Calculated properties

DFT (r2SCAN) predicts that Ag3GaAl6 in P-3m1 has an Ag 4d projected DOS at the Fermi level (states/eV per Ag atom) of 0.053, a Ga 4s projected DOS at the Fermi level (states/eV per Ga atom) of 0.16, a Ga 4p projected DOS at the Fermi level (states/eV per Ga atom) of 0.16 and an Al 3p projected DOS at the Fermi level (states/eV per Al atom) of 0.24.